First-principles data

At the r2SCAN level, a nitrogen-on-oxygen substitution in cubic Y2O3 (#206) (charge +4, C1 symmetry, local vibrational mode: the highest of 3) shows a fraction of the mode's kinetic energy localized on the defect's N atom of 0.59, a modal KE fraction (O neighbour, 1.36 Å from defect N) of 0.23, a modal KE fraction (O neighbour, 1.37 Å from defect N) of 0.17 and a vibration angle of the defect's N atom from a ⟨111⟩ direction of 18 °.